When tetragonal NbNO (I41md) (biaxially strained by +1.5% in the (001) plane) is calculated with GGA-PBEsol, the E_strained − E_unstrained is 6.149 meV per atom and the mean in-plane stress σ∥ (positive = tensile) is 5.246 GPa.
We ran EAM (force field) on TiTaCoAl5 (P4/mmm) and found that its volume per atom is 16.0 Å³/atom.
When a nanosheet of InSe (in-plane εxx = εyy = +0.75%) is calculated with PBE+D3(BJ)+SOC, the ionization energy is 5.86 eV.
We ran r²SCAN on tetragonal ordered Hf0.5Zr0.5O2 (P-4m2) (biaxially strained by +1.5% in the (001) plane) and found that its volume per atom is 11.4 Å³/atom.
When tetragonal Ba2ZrTiO6 (P4/mmm) is calculated with LDA, the harmonic average of the effective mass of holes over crystal directions is 1.245 mₑ.
We ran revPBE on monoclinic Ni3PdGeSi3 (Pm) and found that its density of states within about 0.2 eV of the Fermi energy is 0.322 states/eV per atom.
We ran TPSS on monoclinic LuScSi2Se7 (C2) (under 8 GPa pressure) and found that its theoretical lowest direct bandgap is 0.989 eV.
We ran GGA-PBE on NbC (P63/mmc) and found that its resistivity–mean free path product in the basal plane is 18.12 10⁻¹⁶ Ω m² and its c-axis resistivity scaling figure of merit (ρ0λ) is 5.231 10⁻¹⁶ Ω m².
When cubic MgS (Fm-3m) (fixed MgSe cell) is calculated with HSE06@PBE, the theoretical bandgap is 3.44 eV.
When monoclinic MgSn3O4 (Cm) (fixed MgZn3O4 cell) is calculated with GGA-PBE, the average nearest-neighbor distance is 1.985 angstrom and the ⟨d⟩ from the Sn site to its 4 NNs is 2.215 angstrom.
We ran r²SCAN on orthorhombic B3N2P (Imm2) (uniaxial [100] strain of +1.6%) and found that its E_strained − E_unstrained is 3.164 meV per atom and its longitudinal stress in uniaxial tension (+) or compression (−) is 8.518 GPa.
When SnSiO4 (Cmmm) (-3% biaxial strain in the (001) plane) is calculated with GGA-PBEsol, the lowest q = 0 optical phonon frequency ν_opt (minus sign if imaginary) is 116.1 cm⁻¹ and the average high-frequency dielectric constant is 3.985.
We ran SevenNet-l3i5 (machine-learned potential) on monoclinic InGa2AlO6 (Cm) and found that its E_form is -2.04 eV/atom.
We ran GGA-PBE on rhombohedral Ca2Hg3Ge (R-3m) (uniaxial [11-20] strain of +1%) and found that its theoretical bandgap is 0.00 eV.
When tetragonal Co4NiAl5 (P4/m) (biaxially strained by -3.6% in the (001) plane, cell otherwise fixed) is calculated with SevenNet-0 (machine-learned potential), the E_strained − E_unstrained is 40.43 meV per atom and the mean in-plane stress σ∥ (positive = tensile) is -16.82 GPa.
When trigonal In2AlN2Sb (P3m1) is calculated with PET-OMAD-S (machine-learned potential), the lowest q = 0 optical phonon frequency ν_opt (minus sign if imaginary) is 25.83 cm⁻¹.
When 2H-WSe2 (P63/mmc) is calculated with PBEsol0, the theoretical lowest direct bandgap is 2.879 eV. Experimentally, it has a smallest direct gap of 1.71 eV (2H, 77 K, A exciton transition energy, exciton binding not added).
We ran GGA-PBE on monoclinic La3Re2O10 (C2/m) (biaxially strained by -2.25% in the (001) plane, cell otherwise fixed) and found that its spin polarisation in the vicinity of the Fermi level is 6.78 %, its maximum atom-resolved spin moment is 0.194 Bohr magnetons, its E_strained − E_unstrained is 14.76 meV per atom and its mean in-plane stress σ∥ (positive = tensile) is -7.596 GPa.
We ran WC on monoclinic SiCO4 (P21) and found that its CBM effective mass is 0.82 mₑ.
When 21R-SiC (R3m) (uniaxial [0001] strain of -0.75%) is calculated with PBE+D3(BJ), the theoretical lowest direct bandgap is 2.935 eV. In experiments on unstrained SiC (cubic, F-43m), the smallest direct gap is 6.0 eV (300 K).
When hexagonal CrVS4 (P-6m2) (biaxially strained by +1.5% in the (0001) plane) is calculated with rev-vdW-DF2, the net magnetization is 0.11 μB per atom.
We ran PET-OMAD-S (machine-learned potential) on trigonal W3ReS4Se4 (P3m1) (remark: doubtful: it includes the strain energy of another functional's geometry) and found that its E_form is -0.61 eV/atom.
When monoclinic CoGe is calculated with GGA-PBEsol, the E_form is -0.30 eV/atom.
We ran PET-OMat-S (machine-learned potential) on trigonal InGa4YN6 (P3m1) (biaxially strained by -1.5% in the (0001) plane) and found that its volume per atom is 13.2 Å³/atom.